Calculated properties

Formula; Space group; System; Method; a-axis lattice constant [angstrom]; Length of lattice vector c [angstrom]; Mass density [g/cm^3]; Mean nearest-neighbor separation [angstrom]; Distance from selenium to the closest atom in its first coordination shell [angstrom]; Distance from Se to its farthest first-shell neighbor [angstrom]
Y2Se2Te; I-4m2; 6 GPa; DFT (PBEsol); 4.148; 17.28; 5.176; 2.703; 2.621; 2.718